According to DFT (LDA), Sc4ZnCdGa2 (P4/mmm) (remark: doubtful: it includes the strain energy of another functional's geometry) has a formation enthalpy of -0.52 eV atom⁻¹.
At the SevenNet-0 (machine-learned potential) level, ZnV₂CrN (P4/mmm) (remark: without LO-TO splitting) shows a highest Γ-point phonon frequency of 648 cm⁻¹.
At the PET-OMat-S (machine-learned potential) level, ordered In₄.₅Al₁.₅O (P3̄m1) (remark: without LO-TO splitting) shows a highest Γ-point phonon frequency of 281 cm⁻¹.
At the DFT-HSE06 level, Sn₂In₃Ag₃Cu₄ (R3m) shows a calculated band gap of 0.00 eV.
According to DFT-PBEsol, PbSnZnSe3 (I4mm) has a cell volume per atom of 25.0 Å³/atom.
At the DFT-PBEsol level, Ag₄PdCa₅ (P4/mmm) shows a bulk modulus of 45 GPa.
At the WC level, Ni2Fe2Co2Pd (Cm) (R3m order with 0% unlike pairs) (remark: doubtful: it includes the strain energy of another functional's geometry) shows an E − E(Pm order, 46% unlike pairs) of -3.382 meV/atom.
At the HISS level, Pd₅Mo (P6̄2m) shows an electronic density of states near the Fermi level (within about 0.2 eV) of 0.526 states/eV per atom.
At the DFT-PBEsol level, GaIn₃TeS₃ (Pm) (ε_biax = +0.5% in the (001) plane) shows a cell volume per atom of 24.5 Å³/atom.
At the RS-DDH level, PtS₂O₈ (C2/m) shows a calculated Eg^dir of 4.618 eV.
According to DFT-PBEsol, Ni₃Mn₃Li₅Mg (Imm2) has a cell volume per atom of 12.8 Å³/atom.
At the DFT (LDA) level, InLiCs₂Cl₆ (Fm3̄m) (remark: doubtful) shows a hole effective mass (harmonic mean over directions) of 1.375 mₑ.